gas-phase reaction Ta(CH3)3Cl2 + HI → Ta(CH3)2Cl2I + CH4
functional: ωB97M-V//ωB97X-D3(BJ)
Eckart tunneling correction factor for the highest transition state at 100 °C: 1
Eckart tunneling correction factor for the highest transition state at 200 °C: 1
Eckart tunneling correction factor for the highest transition state at 300 °C: 1
Eckart tunneling correction factor for the highest transition state at 400 °C: 1

α-cristobalite SiO2(101) surface with 2.4 trimethylsiloxy and 2.4 OH groups per nm², band of the O-H stretch of OH bonded to Si (2 modes per cell) at the reacting site before the step O-H* + HfCl4 → O-HfCl3* + HCl, 1.6 nm² cell
functional: r²SCAN+rVV10
remark: such values missed their lab check in r2SCAN+rVV10; one of several forms of this termination
min. harmonic freq. in the band: 3788 cm⁻¹
upper end of the band's harmonic frequency range: 3801 cm⁻¹